Calculated properties

r²SCAN+rVV10 predicts that the etch step (*O)3Si(OH) + HF(g) + NH3(g) → (*O)2SiF(OH) + *OH + NH3(g) (HF breaking the Si-O back bond, with NH3 as the proton's relay) on amorphous SiO2 with 4.1 OH per nm² (at a site where one Si atom starts bonded to O at 1.59, O at 1.61, O at 1.64, O at 1.65 Å, 1.45 nm² cell) (remark: not checked against measurements; a proton is already shared or passed in the adsorbed state; one patch of a glass that a learned potential made; one site of one small amorphous model; the surface is metastable, as it has a lower form) has a co-adsorption energy of both molecules before reaction (negative if bound) of -1.83 eV.
RPBE//r²SCAN+rVV10 predicts that the reaction O-H* + GaEt3 → O-GaEt2* + C2H6 (first ligand exchange) on OH-covered a-InGaZnO₄ with 6.9 OH sites per nm² (simulation cell of area 1.16 nm²) (remark: not checked against measurements; one patch of a glass that a learned potential made) has an E(pre-reaction complex) − E(surface) − E(gas-phase reactant) of 0.15 eV, a reaction energy from separated reactants to separated products of -1.34 eV, an overall reaction energy at the most favourable site found (isolated reactants → isolated products) of -1.31 eV, a reaction energy ΔEr before product desorption, referenced to the separated reactants of -0.97 eV and a gaseous product desorption energy of -0.37 eV.
r²SCAN gives a Zn atom (bonded to 4 O at 1.97 to 2.12 Å) in a-InZnO (In:Zn = 2:1) (no defects, quench #8) (remark: such values missed their lab check; a learned potential made the glass) a ⁶⁷Zn quadrupolar coupling constant C_Q of 10.4 MHz and a η (EFG) of 0.39.
transition-state theory with Eckart tunneling on CCSD(T)//ωB97X-D3(BJ) gives the gas-phase formation of SnF₂ and HCl from SnClF and HF by protonolysis (remark: the same calculation in ωB97M-V missed its lab check on rates; overstated, as the saddle lies below the reactants; its basis overbinds saddles with such heavy atoms, so the barrier is probably too low) a log10(k∞/cm³ molecule⁻¹ s⁻¹) at 100 °C of -13.2, a log10(k∞/cm³ molecule⁻¹ s⁻¹) at 200 °C of -13.1, a log10(k∞/cm³ molecule⁻¹ s⁻¹) at 300 °C of -13.1 and a log10(k∞/cm³ molecule⁻¹ s⁻¹) at 400 °C of -13.0.
r²SCAN+rVV10 predicts that an N atom (bonded to 2 C and W, and to Ru of the surface) of intact adsorbed W(NtBu)2(NMe2)2 on clean Ru(0001) (adsorption density 0.63 nm⁻²) (remark: partly dissociated, with a bond stretched by over 18%; at best metastable, as a reacted form is lower) has a length of the shortest nitrogen–carbon bond of 1.45 Å, a largest bond length d(N–C) of 1.46 Å, a length of the N–W bond of 2.36 Å, a length of the N-Ru bond to the substrate of 2.15 Å and a perpendicular height above the outermost heavy atom of the adsorbate-free substrate of 2.2 Å.
r²SCAN+rVV10//rev-vdW-DF2 gives the reaction CH3CHCH2* → CH3CCH2* + H* on Al/Cu-terminated η2-CuAl(001) (axes b < c < a) (remark: not checked against measurements) a reaction energy with each species adsorbed separately of 0.72 eV.
HSE06 predicts that the Zn_Al-Zn_Al associate in alpha-Al₂O₃ (minimum-energy configuration at every charge state) (remark: not checked against measurements) has a defect relaxation volume in charge state -1 at EF = E_VBM of 10.0 Å^3 and a relaxation volume ΔV_rel of the -1 charge state, Fermi energy at the conduction band edge of 1.8 Å^3.
PBEsol ΔSCF on r²SCAN+rVV10 geometries predicts that a Si atom (in C6H14NSi; bonded to 2 H and N, and to N of the surface) of reacted SiH3(NiPr2) (split into C6H14NSi (on N and Si), H (on Si) and 2 × H (on N)) on bare (0001)-oriented β-Si₃N₄ surface (adsorption density 0.67 nm⁻²) (remark: its lab check passed, but had no case like this; the surface is metastable, as it has a lower form; other products may be lower) has a Si 2p3/2 binding energy (referenced to the vacuum level of the adsorbate-free surface, calibrated to one measured line) of 106.43 eV and a silicon 2p3/2 core-electron binding energy shift (ΔCEBE) from the same level in the substrate of -0.29 eV.